DFT results

Ga2AlSbAs2 in I-4m2; HSE06@PBE; calculated VBM–CBM gap: 0.96 eV
In₂Ga₂PSb₃ in Cm, No. 8; PBEsol+D3(BJ); calculated VBM–CBM gap: 0.00 eV
1T-lithium titanium disulfide in P-3m1, No. 164, (10-10) surface plane, 14.7 Å film; PBEsol; calculated VBM–CBM gap: 0.00 eV
SbAs3 in R3m; HSE06; calculated VBM–CBM gap: 0.00 eV
Ta3Nb2VN6 in P321; vdW-DF-cx; calculated VBM–CBM gap: 0.00 eV
zincblende SiGe in F-43m, No. 216; PBEsol; calculated VBM–CBM gap: 0.46 eV [observed: Si0.5Ge0.5 (alloy, amorphous): optical gap = 1.45 eV (film, hydrogenated a-Si,Ge:H, about 50 at.% Ge, glow discharge, Tauc plot)]
GeSiO₄ in C222₁, No. 20, (110) surface plane, 5.1 Å film; optB88-vdW; calculated VBM–CBM gap: 4.20 eV
SnSi₂Ge₃ in P3m1, No. 156; PBE; calculated VBM–CBM gap: 0.00 eV
Al2Ga4Se3S3 in Cm; HSE06@PBE; calculated VBM–CBM gap: 2.11 eV
TiVGe₂ in Pmm2, No. 25; PBE; calculated VBM–CBM gap: 0.00 eV
Cd2HgS2Te in P3m1, (11-20) surface, 4.3 Å film; HSEsol; calculated VBM–CBM gap: 2.57 eV
TiS3 in P21/m; LDA (remark: doubtful: the gap is so narrow that the bands may be crossed or inverted); calculated VBM–CBM gap: 0.11 eV [observed: band gap = 1.3 eV]